Calculated properties

| Compound | Symmetry | Theory | Result |
|---|---|---|---|
| Heusler ScNi2Sn | Fm-3m | r²SCAN | share of sunlight that a flat surface absorbs 48 %; plasmonic quality −ε1/ε2 at 800 nm 0.00; reflectance at 800 nm 52 %; transmittance of daylight through a film 10 nm thick 38 % |
| BaGe4 | #139 | r²SCAN | share of sunlight that a flat surface absorbs 35 %; plasmonic quality −ε1/ε2 at 633 nm 0.21; reflectance at 633 nm 56 %; transmittance of daylight through a film 10 nm thick 26 %; contrast of the reflectance between polarisations at 633 nm 25 points; ratio of the second-greatest to the greatest of the three principal plasma energies 1 |
| PbCa | #123 | r²SCAN | share of sunlight that a flat surface absorbs 33 %; plasmonic quality −ε1/ε2 at 250 nm 0.62; reflectance at 250 nm 51 %; transmittance of daylight through a film 10 nm thick 51 % |
| ThBiN | #129 | r2SCAN+rVV10 | share of sunlight that a flat surface absorbs 40 %; plasmonic quality −ε1/ε2 at 633 nm 0.00; reflectance at 633 nm 60 % |